FeNiAs4 (No. 10) by DFT-r2SCAN -> maximum magnetic moment on an individual atom 0.98 Bohr magnetons, magnetisation μ0M 0.00 T, magnitude of the spin polarisation P at the Fermi energy 0.00 %, E(lowest non-FM order) − E(FM) -6 meV per magnetic atom
Nb3Mo(331) (No. 225) by DFT-r2SCAN -> γ_surf 2.6 J m⁻²
Ga2O3 (Pbcn) by DD-r²SCANH with spin-orbit coupling -> computed band gap Eg 5.4 eV [measured: Ga2O3 (C2/m): band gap 4.9 eV (bulk)]
CoGa3 (P42/mnm) by r²SCAN, from the optical spectrum -> Drude plasma energy ħω_p 2.51 eV